Simulation summary

Hf0.5Zr0.5O2 in the orthorhombic Pbcn structure with 6.25% Al and 6.25% Ta substitution on the cation sublattice, fully relaxed, single Hf14Zr14Al2Ta2O64 SQS / PBEsol (remark: not checked against measurements) / energy above the polar orthorhombic phase (Pca2_1) 45.6 meV per formula unit
dissociative electron attachment to gas-phase SiF3(SH) yielding SiF2(SH)⁻ + F / B2GP-PLYP-D3(BJ)//ωB97X-D3(BJ) (remark: not checked against measurements) / thermodynamic energy threshold E_thr at 0 K 4.54 eV
hydroxyl-terminated α-Al2O3(0001) at a bridging OH coverage of 15.3 nm⁻², C atom (in a molecule with no bond to the surface; bonded to H and 2 C) of intact adsorbed hexafluoroacetylacetone (enol), coverage 0.73 × 10¹⁴ cm⁻² / r2SCAN+rVV10 (remark: at best metastable, as a reacted form is lower) / bond length d(C-H) 1.08 Å / smallest bond length d(C–C) 1.36 Å / longest C–C bond length 1.42 Å / height relative to the topmost heavy atom of the surface before adsorption 3.0 Å
gas-phase reaction HfCl4 + cyclo[OSiH2OSiH2] → Hf(OSiH2OSiH2Cl)Cl3, second reactant: a molecular model of a siloxane ring of two Si; surface modeled: silica / r2SCAN-D4//ωB97X-D3(BJ) (remark: not checked against measurements) / H(TS) − H(separated reactants) at 298 K on the singlet (S = 0) surface -45.6 kJ mol⁻¹
H in place of one Sc atom 2.6 Å below the Al/Sc-terminated Al3Sc(111) surface, H sits at the side of the vacancy, whose formation is included / rev-vdW-DF2 (remark: this method missed its lab check on pure metals; metastable, as the impurity lies lower away from the site) / substitution energy (H taken from gaseous ½ H2, Sc returned to solid Sc) 2.43 eV / E_segr from a like site at 4.9 Å depth to this site (negative if exothermic) -0.42 eV
LaMg2Cu9 in P63/mmc, #194, DFT-r2SCAN optimised crystal structure / PBEsol + Boltzmann transport with a constant mean free path (remark: not checked against measurements) / transverse orbital magnetoresistance ratio averaged over three axes for field times mean free path of 100 T nm 9.2 % / transverse orbital magnetoresistance ratio averaged over three axes for field times mean free path of 1000 T nm 160 % / longitudinal orbital MR (three-axis average, field × mean free path = 100 T nm) 3.1 % / longitudinal orbital MR (three-axis average, field × mean free path = 1000 T nm) 37 %
Ru(NH3)5(OH)²⁺ (aq), S = 1/2 state in an octahedral environment / B3LYP-D4/C-PCM with no outer waters / O–H bond length for the most positively charged H 0.971 Å / zero-point energy correction 549.6 kJ mol⁻¹ / coordination number of Ru 6
isolated neutral Ga–Ge atom pair, screened-to-unscreened ratio of the internuclear potential, for the lowest state found / scalar-relativistic r2SCAN (remark: not checked against measurements) / screening function Φ(R = 2 Å) -0.000186 / screening function Φ(R = 2.2 Å) -0.000352
amorphous SiO2 with 4.1 OH per nm², carrying the product of O-H* + Mo(NMe2)4 → O-Mo(NMe2)3* + HNMe2, H2 adsorbed, 1.45 nm² cell / ωB97M-V//r2SCAN+rVV10 (remark: not checked against measurements; one patch of a glass that a learned potential made; the adsorbed molecule has a nearly broken bond; the slab has a lower form) / molecular ΔE_ads (negative for binding) 0.13 eV
HfSiO4 in I41/amd, B on O's site / G₀W₀@r2SCAN + r2SCAN relaxation energies (remark: a charge may not be stable; the host's gap may be too narrow; not converged with the cell's size; not checked against measurements) / transition level ε(0/+1) measured from the VBM 5.25 eV
clean Mo(110), MoCl5 adsorbed on a full inhibitor layer of 2,2,6,6-tetramethyl-3,5-heptanedione (enol) (bound by Hthd → C11H19O2* + ½ H2; 1.3 per nm²), less one molecule per cell,, cell footprint 1.54 nm² / r2SCAN+rVV10 / minimum adsorbate–surface Mo–Mo distance 2.66 Å / vertical position of the precursor's Mo atom relative to the topmost non-hydrogen atom of the unperturbed layer, positive above -2.2 Å / net Bader charge of the adsorbed molecule -1.97 e
TiI4 adsorbed on bare Si(100), with buckled dimers (p(2×2)), coverage 0.85 per nm², intact / ωB97M-V//r2SCAN+rVV10 (remark: the same calculation in r2SCAN+rVV10 missed its lab check; at best metastable, as a reacted form is lower in r2SCAN+rVV10) / ΔE_ads (negative means binding) -3.59 eV
rutile stannic oxide in P42/mnm, #136, substitutional N impurity at the O site (N_O), most stable configuration of each charge state / DD-r2SCAN (remark: not checked against measurements) / algebraically smallest eigenvalue of P_ij, the elastic dipole tensor, in the -1 charge state with E_F at the valence-band edge (positive if the crystal expands) 3.4 eV / elastic dipole P_mid (intermediate eigenvalue, positive for outward expansion of the crystal), charge -1, E_F = VBM 5.3 eV / P_1 in the -1 charge state for E_F = E_v (elastic dipole principal values ordered P_1 ≥ P_2 ≥ P_3, positive for dilatation of the crystal) 6.2 eV
antiparallel bilayer of WSe2 in AbA CbC stacking, site order: bottom to top, uppercase = anion / LDA (remark: not checked against measurements) / relative energy with respect to AbA BaB stacking 37.46 meV per unit cell / perpendicular distance between facing atomic planes of neighbouring layers 3.235 Å / interlayer shear mode of rigid layers 9.1 cm-1 / rigid-layer LBM frequency 21.4 cm-1
a-InGaZnO4 (cooling rate 270 K/ps), 12 O atoms (those within 4 Å of the defect) at an O vacancy holding one H (charge -1; as H on metal; the missing O was bonded to 1 In, 1 Ga and 2 Zn; nearest metals Ga at 1.9 Å, Zn at 2.4 Å, Zn at 2.5 Å, In at 2.9 Å and Ga at 3.4 Å) / r2SCAN (remark: not checked against measurements; a learned potential made the glass; it may ionize in a larger cell; metals trap two of the electrons, and in HSE06 such forms are almost never as stable as charge +1; without the cell's charged background, about 0.2 eV higher per unit of positive charge) / mean initial-state O 1s core-level shift (CLS) in binding energy vs. the same atoms without the defect 0.03 eV
A-type lanthana, H–H defect pair (H_i–H_i), charge -1, spin 1/2, about C2 symmetry, nucleus: La with 7 O at 2.35 to 2.76 Å, 4.81 Å from the atom with the most spin, mean of 2 alike / HSE06 (remark: this charge is never the stable one; the isotropic part lacks core polarization) / isotropic hyperfine constant a_iso of ¹³⁹La 21.3 MHz / b(¹³⁹La) (A∥ = a_iso + 2b) 3.35 MHz
Al5Mo with an amorphous structure, melt-quench model / PBEsol (remark: a learned potential made the glass) / N(E_F) 0.40 states/(eV atom) / energy above the R-3c crystal 0.193 eV/atom
gas-phase reaction WBr4 + H2 → WHBr3 + HBr / ωB97M(2)//ωB97M-V (remark: not checked against measurements; oxidative addition wasn't searched) / enthalpy of activation at 298 K (one step, relative to separated reactants) 117.0 kJ mol⁻¹
cod adsorbed on Ir(211), cod: 1,5-cyclooctadiene / optB88-vdW//rev-vdW-DF2 (remark: the same calculation in rev-vdW-DF2 missed its lab check) / binding energy to the surface (negative if bound) -3.17 eV / formation energy relative to CH4(g) and H2(g) 4.95 eV
pentatitanium trisilicide in P63/mcm, #193, Mo dissolved, rich conditions defined by equilibrium with the elemental solids or by vacancy formation energies falling to zero, other intermetallic or compound phases disregarded / r2SCAN (remark: this method missed its lab check; this route is in doubt) / equilibrium activation energy for diffusion by the Ti vacancy mechanism, relative to its most stable site (Ti-rich limit) 6.01 eV / equilibrium E_a for Ti-vacancy-assisted diffusion from the ground-state site, Si-rich 4.70 eV
amorphous Si2N2O surface with 1.7 NH2/nm², 3.4 OH/nm² and 3.4 NH/nm², etch step (*NH)2(*O)Si(OH) + HF(g) → (*NH)2(*O)SiF + H2O(g) (HF replacing OH), fourfold-coordinated Si, initially 1.62/1.66 Å from its O neighbors and 1.70/1.73 Å from its N neighbors, 1.62 Å bond dissociates, 1.18 nm² simulation cell / r2SCAN+rVV10 (remark: one patch of a glass that a learned potential made; one site of one small amorphous model; the surface is metastable, as it has a lower form) / zero-point energy correction to the barrier relative to the adsorbed reactant -0.03 eV / ΔE_ZPE of the transition state vs. separated reactants 0.05 eV / zero-point energy term in the adsorption energy of the pre-reaction complex 0.08 eV
isolated neutral Sb–Hg atom pair, zero of energy at infinitely separated atoms, lowest electronic state obtained / scalar-relativistic Hartree-Fock (remark: not checked against measurements) / interaction energy ΔE_int at 2.6 Å 0.838 eV / interaction energy ΔE_int at 2.8 Å 0.516 eV / interaction energy ΔE_int at 3 Å 0.354 eV
baddeleyite-type (P21/c) Hf0.5Zr0.5O2 with Si substituting 6.25% of the cations and uncompensated vacancies on 1.56% of the O sites, fully relaxed, single Hf15Zr15Si2O63 SQS / r2SCAN+rVV10 (remark: not checked against measurements) / average low-frequency dielectric constant at constant strain 18.4 / mean optical dielectric constant 4.73 / smallest principal component of the clamped static dielectric tensor 15.6 / intermediate principal value of the clamped static dielectric tensor 18.7 / largest principal low-frequency dielectric constant, clamped (fixed strain) 20.9
dissociation of adsorbed ZnO into adsorbed Zn and O on Ru(0001) / harmonic transition-state theory on r2SCAN+rVV10//rev-vdW-DF2 (remark: the same calculation in rev-vdW-DF2 missed its lab check on barriers; no saddle, as the path falls straight to the products; a reactant or product has no intact minimum) / log10(k_rev/s⁻¹) at 300 °C, per site at unit coverages 7.7